Co6 adsorbed on clean wurtzite ZnO(10-10) (lowest form found, unreacted with the surface) was studied in rev-vdW-DF2 (remark: the same calculation in r2SCAN+rVV10 missed its lab check; a larger cell may hold a lower, longer shape; rests on an intact structure that is metastable against reacting with the surface; the flat form isn't level), where its binding energy per atom against isolated adatoms (positive if bound) equals 0.97 eV, its energy to detach one atom as an isolated adatom equals 1.26 eV, its energy per atom relative to the bulk metal equals 1.61 eV, its binding energy per atom against free atoms (positive if bound) equals 3.56 eV, its energy to split into adsorbed clusters of 4 and 2 atoms equals 1.64 eV and its energy to split into adsorbed clusters of 3 and 3 atoms equals 1.40 eV. Within ωB97M-V//ωB97X-D3(BJ), the gas-phase protolysis Cu(P(CH3)3)Cp + CH3OH → Cu(P(CH3)3)(CH3O) + CpH (remark: this method missed its lab check on activation energies; the saddle lies below the separated products) is found to have an activation enthalpy at 298 K (from separated reactants, singlet path) of 61.2 kJ/mol. Within r2SCAN, solute Cd atoms in TiC in No. 225 (rich limits set by the pure elements or spontaneous vacancies, ignoring other compounds) (remark: not checked against measurements) is found to have an equilibrium activation energy of diffusion as an interstitial, from its most stable site (Ti-rich) of 7.90 eV and an equilibrium activation energy of diffusion as an interstitial, from its most stable site (C-rich) of 7.10 eV. Within LAK on r2SCAN geometries, an O atom (bonded to 3 Ga; 2.84 Å from the defect) at interstitial H (charge -1; as H on metal; nearest metals Ga at 1.6 Å, Ga at 1.8 Å, Ga at 3.3 Å, Ga at 3.3 Å and Ga at 3.4 Å) in amorphous Ga2O3 (remark: such values missed their lab check; a learned potential made the glass; usually not the lowest form at this charge) is found to have a quadrupole coupling C_Q of ¹⁷O of 4.83 MHz. Within TASK on r2SCAN geometries, wurtzite CdS (P63mc) with Ga on 1.39% of the Cd sites (2.8×10²⁰ cm⁻³) (periodic array of neutral dopants, at the undoped r2SCAN+rVV10 lattice, no spin-orbit coupling) (remark: not checked against measurements) is found to have a number of free electrons per dopant of 1. The reaction HF(g) → F(surface) + 1/2 H2(g) on F adsorbed on clean GaAs(110), coverage 5.9 nm⁻² (1.35 nm² cell) was studied in HSE06//r2SCAN+rVV10 (remark: r2SCAN+rVV10 missed its lab check on metals; a rebuilt layer, which a real surface needn't reach), where its mean reaction energy (from zero up to this coverage) equals -0.55 eV. the reaction PH* → H* + P* on Al/Cu-terminated θ-CuAl2(101) was studied in harmonic transition-state theory on rev-vdW-DF2 (remark: this method missed its lab check on barriers), where its log10 of the forward rate constant in s⁻¹ (200 °C) equals 8.0, its log10 of the forward rate constant in s⁻¹ (300 °C) equals 8.9, its log10 of the forward rate constant in s⁻¹ (400 °C) equals 9.5 and its log10 of the backward rate constant in s⁻¹ (300 °C, per site at unit coverages) equals 6.2. Within rev-vdW-DF2, SiH3N(CH3)2 adsorbed on Ru/Si-terminated CsCl-type RuSi(110) precovered with 6.2 CO per nm² (0.97 nm² cell) (remark: the surface itself rearranges; an adsorbed state may be short-lived) is found to have a shortest bond from adsorbate N to surface Si of 2.03 Å, a shortest bond from adsorbate Si to surface Ru of 2.38 Å, a shortest bond from adsorbate Si to surface Si of 2.66 Å, a shortest bond from adsorbate H to surface Ru of 1.69 Å, a C-N bond length within the adsorbate of 1.49 Å and a N-Si bond length within the adsorbate of 1.86 Å. Within r2SCAN+rVV10, the etch step (*N)2(*NH)SiBr + H2O(g) → (*N)2(*NH)Si(OH) + HBr(g) (H2O replacing Br) on (0001)-oriented β-Si3N4 covered by NH2 and NH species at respective areal densities of 6.0 and 6.0 per nm² (1.50 nm² cell) is found to have a highest occupied level of the slab (before the step, relative to vacuum) of -4.57 eV, a lowest unoccupied level of the slab (before the step, relative to vacuum) of -0.64 eV, a highest occupied level of the slab (after the step, with any gaseous product gone, relative to vacuum) of -4.24 eV and a lowest unoccupied level of the slab (after the step, with any gaseous product gone, relative to vacuum) of -0.57 eV. Within PBEsol on HSE06 geometries, the magnesium-zinc pair (Mg_Al–Zn_Al) in alpha-Al2O3 (charge 0, spin 1, about C1 symmetry, nucleus: O with 3 Al at 1.86 to 1.95 Å and 1 Zn at 2.07 Å, 2.55 Å from the atom with the most spin) (remark: the sign means little, as η is near 1) is found to have a quadrupole coupling eQVzz/h of ¹⁷O of -2.55 MHz. A Ga atom (bonded to 4 O; 3.91 Å from the defect) at interstitial H (charge -1; as H on metal; nearest metals Zn at 1.6 Å, In at 2.4 Å, Ga at 2.9 Å, In at 3.0 Å and In at 3.0 Å) in In-Ga-Zn oxide (amorphous, 4:1:1 metal atomic ratio) was studied in r2SCAN (remark: not checked against measurements; a learned potential made the glass; usually not the lowest form at this charge; without the cell's charged background, about 0.2 eV higher per unit of positive charge; with the core hole its sign may differ), where its initial-state Ga 1s binding-energy shift (relative to its element's mean in the defect-free film) equals -0.34 eV and its initial-state Ga 1s binding-energy shift (relative to the same atom without the defect) equals -0.27 eV. Within transition-state theory with Eckart tunneling on r2SCAN-D4//ωB97X-D3(BJ), the gas-phase oxidative addition RhH(CO)3 + N2H4 → RhH(NH2)2(CO)3 (remark: the same calculation in ωB97M-V missed its lab check on rates; spin-contaminated; may be far slower at low pressure) is found to have a log10 of the rate constant in cm³ molecule⁻¹ s⁻¹ (100 °C, high-pressure limit) of -38.6, a log10 of the rate constant in cm³ molecule⁻¹ s⁻¹ (200 °C, high-pressure limit) of -33.1, a log10 of the rate constant in cm³ molecule⁻¹ s⁻¹ (300 °C, high-pressure limit) of -29.5 and a log10 of the rate constant in cm³ molecule⁻¹ s⁻¹ (400 °C, high-pressure limit) of -27.0. Within r2SCAN, V_O with added H near the a-La2O3/a-SiO2 interface (6.0 Å into the amorphous SiO2 from interface 1) (remark: one site in one model; not checked against measurements) is found to have a passivation reaction energy (negative if exothermic) exchanging atoms with H2 molecules (Fermi level at mid-gap of amorphous La2O3) of 0.59 eV. Within r2SCAN+rVV10//rev-vdW-DF2, the reaction Ni(CH2CHCH2)(Cp)* → Ni(CH2CHCH)(Cp)* + H* on Ni-terminated δ-Ni2Si(100) (axes b < a < c) precovered with 3.8 Cl per nm² (1.05 nm² cell) (remark: the same calculation in rev-vdW-DF2 missed its lab check on clean surfaces' barriers; the barrier may be too high, as the path starts above the reactants' lowest state; the layer rearranges into a higher form than its reference, and a lower one may exist) is found to have an energy of the transition state relative to the gas-phase reactant of -2.11 eV. The fluorine-vacancy pair (F_O–V_In) in cubic In2O3 (on the In site with 6 O neighbours at a mean 2.19 Å, net spin 2 μB at charge +2 and 1 μB at charge +1) was studied in r2SCAN (remark: the same atoms are lower as another defect; one charge would lose its carrier to a band; the host also self-traps holes; from an extrapolated curve; such barriers missed their lab check, and real ones can be far lower), where its Marcus capture barrier (hole capture at charge +1) equals 0.15 eV. Within HSE06 on r2SCAN geometries, an O atom (bonded to 1 Ga and 3 Zn; 3.73 Å from the defect) at an O vacancy with one H 4.8 Å away (charge -1; as H on metal; the missing O was bonded to 1 In and 2 Zn; the metals nearest to the vacant site are In at 1.4 Å, Zn at 2.0 Å, Zn at 2.5 Å, Zn at 3.1 Å and Zn at 3.3 Å) in In-Ga-Zn oxide (amorphous, 1:1:2 metal atomic ratio) (remark: such values missed their lab check; a learned potential made the glass; metals trap two of the electrons, and in HSE06 such forms are almost never as stable as charge +1) is found to have a quadrupole coupling C_Q of ¹⁷O of -2.43 MHz. Within r2SCAN+rVV10, a single magnesium atom on the (100) face of silver (remark: this method missed its lab check on barriers) is found to have a hopping diffusion barrier in the easiest direction of 0.359 eV and a barrier for exchange with a surface atom of 0.611 eV. polar orthorhombic HfO2 (space group 29) with cation-site Nd at 6.25% and compensating O vacancies on 1.56% of the O sublattice ((111) film at +2% biaxial strain, one quasi-random Hf30Nd2O63 cell, uniform polarization reversal through the tetragonal structure) was studied in r2SCAN+rVV10 (remark: this method missed its lab check; the tetragonal structure is no minimum here, so the path may pass by others; real films switch at far lower fields), where its intrinsic coercive field from the path's steepest slope (forward) equals 10.4 MV/cm and its intrinsic coercive field from the path's steepest slope (backward) equals 9.0 MV/cm. the reaction Hf(CH3O)(MeCp)2(CH3)* → Hf(CH3O)(MeCp)2(CH2)* + H* on Si-terminated HfSi(210) (axes b < c < a) was studied in rev-vdW-DF2 (remark: this method missed its lab check), where its activation barrier from the adsorbed reactant equals 1.34 eV and its energy of the transition state relative to the gas-phase reactant equals -0.57 eV. Within PBEsol on rescaled r2SCAN geometries, a freestanding 0.64-nm-thick (111)-oriented thin film of TaC in No. 225 (5 atomic layers, both faces Ta-terminated) is found to have a density of states at the Fermi level of 0.706 states/(eV atom). Vacancy-assisted lanthanum migration in TiB2 in No. 191 (on Ti's site, paired with a vacancy of Ti) was studied in optB86b-vdW on r2SCAN geometries (remark: the same calculation in r2SCAN missed its lab check; may not be converged with the cell's size), where its activation energy of diffusion at a fixed vacancy concentration equals 5.37 eV. Within r2SCAN+rVV10 with HSE06 band edges, a silver interstitial defect (Ag_i) in ordered GeSe0.25S0.75 in No. 2 (an ordered alloy, in the growth that favours it most, with chemical potentials relative to the elements of 0 eV for Ag) (remark: a lower state may be missing; the defect may not keep this charge in a larger cell; not checked against measurements) is found to have a formation energy with Fermi level at valence band top (charge +2) of 0.63 eV. Within PBEsol, (Ba, Hf) co-substituted perovskite SrTiO3 (4 Ba on Sr sites and 4 Hf on Ti sites per 8 formula units) (one quasi-random cell, stress-free, space group Cc) (remark: not checked against measurements) is found to have a lowest zone-center optical phonon (40-atom cell, no LO-TO splitting) of 65 cm-1 and a highest zone-center optical phonon (40-atom cell, no LO-TO splitting) of 843 cm-1. A C atom (in C6H16HfN2; bonded to 3 H and N; one of 2 alike) of the adsorbed product of the step O-Hf(NEtMe)3* + H → O-Hf(NEtMe)2* + HNEtMe (earlier: Hf(NEtMe)4 binds at O-H and loses NEtMe as HNEtMe) on (101)-oriented α-cristobalite SiO2 with a single-silanol surface concentration of 4.9 × 10¹⁴ cm⁻² (coverage 0.61 per nm²) was studied in PBEsol ΔSCF on r2SCAN+rVV10 geometries (remark: not checked against measurements; the product may have lower forms), where its core-level C 1s binding-energy shift (relative to C bonded to 3 H and N in gaseous Hf(NEtMe)4, a mean over 4 such atoms) equals 0.13 eV. rutile-type TiO2 with 1 Er and 1 Ta substituted on the Ti sublattice per 16-formula-unit cell (lowest arrangement found, stress-free, space group Cm, the ideal rutile cell's axes a ≤ b) was studied in PBEsol (remark: the same calculation in PBEsol on the r2SCAN+rVV10 structure missed its lab check; the rutile cell can't hold a distortion that may lower it), where its optical permittivity along a equals 6.87, its optical permittivity along b equals 6.87 and its optical permittivity along c equals 7.96. Within rev-vdW-DF2, CHCH(CH)O adsorbed on Rh(100) (remark: this method missed its lab check) is found to have a formation energy (against CH4(g), H2O(g) and H2(g)) of 3.61 eV. Within HISS, the beryllium-vacancy pair (Be_Ga–V_Ga) in GaN (net spin 3 μB at charge -1 and 2 μB at charge -2, in a metastable form at charge -2) (remark: the spin is unsure; such values missed their lab check) is found to have an emission width at 0 K (electron capture at charge -1) of 0.44 eV and an emission width at 0 K (hole capture at charge -2) of 0.42 eV. Within harmonic transition-state theory on rev-vdW-DF2, the surface reaction Co(CH3N(CH2)CH2CH2N(CH3)CH3)Cl2(ads) → CoCl2(ads) + CH3N(CH2)CH2CH2N(CH3)CH3(ads) on CoSi2(110), Co/Si-terminated (remark: this method missed its lab check on barriers) is found to have a log10 of the forward rate constant in s⁻¹ (200 °C) of 10.6, a log10 of the forward rate constant in s⁻¹ (300 °C) of 11.4, a log10 of the forward rate constant in s⁻¹ (400 °C) of 11.9 and a log10 of the backward rate constant in s⁻¹ (300 °C, per site at unit coverages) of 11.0. Si–Ge oxidation by H2SO5(aq) in SiGe modeled as the Si(GeH3)3-GeH3 cluster (3 further explicit waters, etchant at 1 mol/L, its parts already together, one-step oxidation) was studied in ωB97M-V/C-PCM//B3LYP-D4 (remark: this method missed its lab check; probably too high, as this functional overestimates saddles with a long O-O bond; ωB97M-V's barriers for Ge and SiGe are far above those from measured etch rates), where its Gibbs energy barrier at 25 °C (largest rise from the reactants or any minimum reached first) equals 152.6 kJ/mol and its log10 of the Eyring rate per bond in s⁻¹ (25 °C, 1 mol/L of preassociated etchant) equals -13.9. Within HSE06, the lithium-hydrogen pair (Li_Al–H_i) in AlN (charge +1, spin 1, about Cs symmetry, nucleus: Li with 4 N at 1.90 to 2.16 Å, 1 H at 1.91 Å and 3 Al at 2.50 to 2.54 Å, part of the defect, 2.03 Å from the atom with the most spin) (remark: the ground state is unsure) is found to have a net p spin on the atom (in its PAW sphere) of 0.012 electrons. A surface Si atom (bonded to 2 Si, and to 2 Cl of the adsorbate; 1.2 Å above the adsorbate-free surface's top heavy atom) beside reacted Cl2 (split into 2 × Cl (on Si)) on Si(110), with one H on each top Si atom (coverage 0.80 per nm²) was studied in HSE06 ΔSCF on r2SCAN+rVV10 geometries (remark: other products may be lower), where its core-level Si 2p3/2 binding energy (from the vacuum level of the adsorbate-free surface, calibrated to one measured line) equals 106.10 eV and its core-level Si 2p3/2 binding-energy shift (relative to the substrate's own line) equals 2.14 eV. HI(ads) + O(ads) → OH(ads) + I(ads) on Al-terminated NiAl(100) was studied in r2SCAN+rVV10//rev-vdW-DF2 (remark: not checked against measurements), where its reaction energy (each species adsorbed separately) equals -2.28 eV.